r²SCAN gives the (100) surface of NiAlNO (P4/nmm) (7.1 Å film) a DOS near EF (about ±0.2 eV) of 0.410 states/eV per atom.

LDA gives the (100) surface of Tl2HSBr (P21/m) (12.0 Å film) a computed energy band gap of 1.89 eV.

r²SCAN gives a monoclinic Ti5V3C2N2(010) slab (Cm, monoclinic) (3.4 Å slab) a DOS near EF (about ±0.2 eV) of 0.889 states/eV per atom.

OFR2 gives Zr3Ir2NiZn2Ga (Cm) a DOS near EF (about ±0.4 eV) of 0.632 states/eV per atom.